Calculated properties

| Crystal | Symmetry | System | Functional | Result |
|---|---|---|---|---|
| LaIrSi3 | I4mm | - | rVV10 | mean density of states in a window of roughly ±0.2 eV centred on E_F 0.326 states/eV per atom |
| Cd5SeTe4 | Cm | - | Stillinger-Weber (force field) | mean atomic volume 32.7 Å³ per atom |
| TiSiC2 | P3m1 | N substituting for C (next to 1 Si and 3 Ti), under -1.5% of biaxial strain in the (0001) plane (on the ordered crystal's own axes), 1 in 16 | DFT (PBEsol) | lattice parameter a 3.131 angstrom; unit-cell parameter c 10.62 angstrom; average bond length at the dopant site (4 nearest neighbors) 1.939 angstrom; atomic volume change ΔΩ/Ω_0 -0.458 % |
| Mn3Ir | - | (0001)-oriented film, around 8 angstroms thick, outermost manganese swapped out for magnesium | DFT-LDA | workfunction 3.91 eV |